Computed values

formula	system	theory	remark	isotropic hyperfine interaction with the indium-115 nucleus [MHz]	principal value of A(¹¹⁵In) with the smallest magnitude [MHz]	principal ¹¹⁵In hyperfine coupling constant of intermediate magnitude [MHz]	largest-magnitude principal value of the ¹¹⁵In hyperfine tensor [MHz]
amorphous In-Ga oxide (In:Ga = 1:1)	In atom (neighbours O at 2.06, 2.11, 2.14, 2.17 and 2.30 Å; nearest metal Ga at 2.92 Å; 2.34 Å from the defect) at an O vacancy (charge +1; the missing O was bonded to 3 In and 1 Ga; nearest metals Ga at 2.1 Å, In at 2.1 Å, In at 2.3 Å, In at 2.5 Å and Ga at 3.3 Å)	LAK on r2SCAN geometries	not checked against measurements; a learned potential made the glass; the isotropic part lacks core polarization; this form is never the stable one in HSE06	266	252	254	292